hexagonal cobalt metal (Co) in P6_3/mmc, tensile loading in the [2-1-13] direction, uniaxial stress state
functional: GGA-PBEsol
remark: past the first instability in PBEsol
d_min(Co–Co) at peak stress (neighbor pairs of the unstrained lattice): 2.41 Å
max. Co-Co interatomic distance at max. stress (zero-strain neighbor list): 2.70 Å